Simulation summary

KYSeS [C2/m] by HSE (remark: doubtful: it includes the strain energy of another functional's geometry) → energy of mixing from KYS2 and KYSe2 in the P-3m1 structure 6.969 meV/atom